Task: estimate the DFT-r2SCAN result for Ba$_{2}$CuAuO$_{4}$ (space group P4/mmm, No. 123) (-2% biaxial strain in the (100) plane).
Answer: DOS within ~0.2 eV of E$_{F}$ 0.464 states/eV per atom, spin polarisation near the Fermi level -56.90 %, max. atomic spin moment m$_{s}$ 0.164 Bohr magnetons and average in-plane stress (tensile positive) -3.081 GPa

Task: estimate the DFT-r2SCAN result for Ga$_{4}$AlN$_{4}$P (space group R3m, No. 160).
Answer: minimum optical phonon frequency ω$_{min}$ at the Γ point (imaginary modes negative) 71.52 1/cm

Task: estimate the PET-OMAD-S (machine-learned potential) result for Rb2AuCl (space group Cmcm) (-2.4% uniaxial strain along [010]).
Answer: E$_{strain}$ 1.512 meV/atom and uniaxial stress σ (positive in tension) -0.607 GPa

Task: estimate the rSCAN result for WTiCN (space group R3m, No. 160) (at 7.5 GPa).
Answer: DOS within ~0.2 eV of E$_{F}$ 0.314 states/eV per atom and mean Fermi speed 6.614 10⁵ m/s